Computed values

Q: What does harmonic transition-state theory on r2SCAN+rVV10//rev-vdW-DF2 give for the reaction Ru(C2H5)(Cp)* → Ru(Cp)* + C2H5* on Ru(10-11) (remark: the same calculation in rev-vdW-DF2 missed its lab check on barriers; the barrier may be too low, as DFT didn't follow the whole path; the barrier may be far too high, as the path may not begin at the reactant's lowest pose)?
A: The log₁₀(k_−1/s⁻¹), reverse step, per site with θ = 1 for each reacting adsorbate, T = 300 °C is 3.5.

Task: estimate the harmonic transition-state theory on r2SCAN+rVV10//rev-vdW-DF2 result for the reaction Si2H6* → SiH3SiH2* + H* on Rh(111) precovered with 1.3 hfac per nm² (1.57 nm² cell, hfac: hexafluoroacetylacetonate) (remark: the same calculation in rev-vdW-DF2 missed its lab check on clean surfaces' barriers; no saddle was found on the path; the slab's lower magnetic state isn't used; further bonds break past the saddle).
Answer: log₁₀(k_−1/s⁻¹), reverse step, per site with θ = 1 for each reacting adsorbate, T = 300 °C -16.6 and log10 of the reactive sticking coefficient at 300 °C, neglecting site blocking by the layer -0.4

Q: What does harmonic transition-state theory on optB88-vdW//rev-vdW-DF2 give for the reaction MoCpN* → Mo(Cp)* + N* on Mo(110) (remark: the same calculation in rev-vdW-DF2 missed its lab check on barriers; an adsorbate's ring lies on the surface, and has nearly left its metal)?
A: The log₁₀(k_−1/s⁻¹), reverse step, per site with θ = 1 for each reacting adsorbate, T = 300 °C is 7.8.